Calculated properties

* tetragonal VMgCuCaSe4 [P4/nmm]: r²SCAN calculated density 4.88 g/cc, ΔE vs. competing phases 206 meV/atom, cohesive energy 3.93 eV per atom, density of states at the Fermi energy 0.47 per eV per atom
* trigonal NiCo6Ti2Si3 [P-3m1], double counting: fixed, bands: pbesol, kelvin: 600: PBEsol+DMFT at 600 K with a fixed double counting, paramagnetic charge gap of the paramagnetic DMFT solution 0.0 eV, mass enhancement m*/m from DFT+DMFT 1.73, Sommerfeld parameter γ per f.u. in dynamical mean-field theory (DMFT) 85.3 mJ/(mol K²), largest long-lived local moment of the paramagnet along a single axis from dynamical mean-field theory 0.40 μ_B, maximum DMFT instantaneous local moment √⟨m_z²⟩ 1.43 μ_B
* tetragonal FeCuCa2O3S(001) slab [P4/nmm]: r²SCAN surface formation energy 0.93 J/m2
* monoclinic PtRb4C2I2 [C2/m]: HSE06 HSE06 frequency of the strongest IR mode 553 cm⁻¹, HSE06 integrated intensity of the strongest infrared band 86 km/mol per formula unit, HSE06 total integrated infrared absorption intensity per unit volume 1.27 km/mol per Å³, HSE06 IR intensity ratio I_max/ΣI 18 %, HSE06 maximum zone-center phonon frequency without the non-analytical term correction 1877 cm⁻¹
* TiCu3Si3 [Amm2]: r²SCAN calculated density 6.03 g/cc, ΔE vs. competing phases 36 meV/atom, cohesive energy 4.58 eV per atom, density of states at the Fermi energy 0.33 per eV per atom
* orthorhombic Ta2TiScB8(112) slab [Pmmm]: r²SCAN surface formation energy 2.67 J/m2
* monoclinic Pd4Hf3P4 [Pm]: r²SCAN total magnetic moment per atom 0.00 μB/atom
* triclinic Nb4K2O11 [P1]: r²SCAN calculated density 4.84 g/cc, ΔE vs. competing phases 26 meV/atom, cohesive energy 6.26 eV per atom
* triclinic MoScO3 [P-1]: HSE06 computed minimum direct band gap 2.79 eV, calculated density 5.42 g/cc
* orthorhombic SnCr2 [Fmmm]: r²SCAN volume 18.0 A^3/atom
* orthorhombic SnZn3Se5 [C222_1]: r2SCAN+rVV10 computed VBM–CBM gap 1.37 eV
* rhombohedral Sb2TeS2 [R3m]: vdW-DF3-opt2 calculated density 5.42 g/cc, ΔE vs. competing phases 24 meV/atom
* Sc2MoN4 [Pmma]: r²SCAN computed minimum direct band gap 1.05 eV
* T′-Nd2CuO4 [I4/mmm]: HSE06 (remark: 4f levels left out) computed minimum direct band gap 2.81 eV
* MnAg6O2 [P-3m1]: r2SCAN+rVV10 ΔEf -0.65 eV per atom
* trigonal Ge2SeS [P3m1]: rev-vdW-DF2 calculated density 4.28 g/cc